{"formula": "Al5Cu2CoRh2", "sg": "Amm2", "xc": "r2SCAN meta-GGA", "remark": "doubtful; without LO-TO splitting", "ω_max(Γ) [1/cm]": 359}
{"formula": "Co8Fe", "sg": "I4/mmm", "xc": "PET-OMat-S (machine-learned potential)", "remark": "without LO-TO splitting", "ω_max(Γ) [1/cm]": 249}
{"formula": "Sn3Pd2Y3", "sg": "P-62m", "xc": "MACE-MPA-0 (machine-learned potential)", "remark": "without LO-TO splitting", "ω_max(Γ) [1/cm]": 159}
{"formula": "Ti4AlSiN2", "sg": "P-6m2", "xc": "DFT (PBEsol)", "remark": "without LO-TO splitting", "ω_max(Γ) [1/cm]": 613}
{"formula": "SnInY4C2", "sg": "P-6m2", "xc": "PET-OMAD-S (machine-learned potential)", "remark": "without LO-TO splitting", "ω_max(Γ) [1/cm]": 449}
{"formula": "NiCoMo", "sg": "P3m1", "xc": "MACE-MPA-0 (machine-learned potential)", "remark": "without LO-TO splitting", "ω_max(Γ) [1/cm]": 213}
{"formula": "Pd8Fe", "sg": "I4/mmm", "xc": "DFT (PBEsol)", "remark": "without LO-TO splitting", "ω_max(Γ) [1/cm]": 220}
{"formula": "Ni3CoFe2", "sg": "Cmmm", "xc": "MACE-MPA-0 (machine-learned potential)", "remark": "without LO-TO splitting", "ω_max(Γ) [1/cm]": 250}
{"formula": "Hg3MgSeTe3", "sg": "R3m", "xc": "PET-OMAD-S (machine-learned potential)", "remark": "without LO-TO splitting", "ω_max(Γ) [1/cm]": 254}
{"formula": "Au2BaSiSe4", "sg": "I222", "xc": "PET-OMAD-S (machine-learned potential)", "remark": "without LO-TO splitting", "ω_max(Γ) [1/cm]": 398}
{"formula": "Pd7V", "sg": "I4/mmm", "xc": "SevenNet-l3i5 (machine-learned potential)", "remark": "without LO-TO splitting", "ω_max(Γ) [1/cm]": 221}
{"formula": "BeZn4S5", "sg": "R3m", "xc": "PET-MAD-S 1.6 (machine-learned potential)", "remark": "without LO-TO splitting", "ω_max(Γ) [1/cm]": 616}
{"formula": "NiCoIr2", "sg": "I-4m2", "xc": "MACE-MPA-0 (machine-learned potential)", "remark": "without LO-TO splitting", "ω_max(Γ) [1/cm]": 200}
{"formula": "RbCl2F", "sg": "P4/mmm", "xc": "DFT (PBEsol)", "remark": "without LO-TO splitting", "ω_max(Γ) [1/cm]": 447}
{"formula": "Zn4HgSTe4", "sg": "R3m", "xc": "DFT (PBEsol)", "remark": "without LO-TO splitting", "ω_max(Γ) [1/cm]": 301}
{"formula": "Ni8PtCo4", "sg": "C2/m", "xc": "EAM (force field)", "remark": "without LO-TO splitting", "ω_max(Γ) [1/cm]": 309}
{"formula": "ZnCuBa2", "sg": "Amm2", "xc": "MACE-MPA-0 (machine-learned potential)", "remark": "without LO-TO splitting", "ω_max(Γ) [1/cm]": 125}
{"formula": "CdSrBaAs2", "sg": "Cmc2_1", "xc": "DFT (PBEsol)", "remark": "without LO-TO splitting", "ω_max(Γ) [1/cm]": 175}
{"formula": "CoAlCl6", "sg": "C2", "xc": "rVV10", "remark": "without LO-TO splitting", "ω_max(Γ) [1/cm]": 374}
{"formula": "CoYSi", "sg": "P4/nmm", "xc": "PET-OMat-S (machine-learned potential)", "remark": "without LO-TO splitting", "ω_max(Γ) [1/cm]": 359}
{"formula": "Ni3Pd2Co2", "sg": "Imm2", "xc": "SevenNet-0 (machine-learned potential)", "remark": "without LO-TO splitting", "ω_max(Γ) [1/cm]": 249}
{"formula": "Cu4Ni4Rh", "sg": "I4/mmm", "xc": "PET-OMat-S (machine-learned potential)", "remark": "without LO-TO splitting", "ω_max(Γ) [1/cm]": 250}
{"formula": "Ta4W5Mo", "sg": "P4/mmm", "xc": "DFT (PBEsol)", "remark": "without LO-TO splitting", "ω_max(Γ) [1/cm]": 254}
{"formula": "Rh2CoAl", "sg": "P3m1", "xc": "DFT (PBEsol)", "remark": "without LO-TO splitting", "ω_max(Γ) [1/cm]": 362}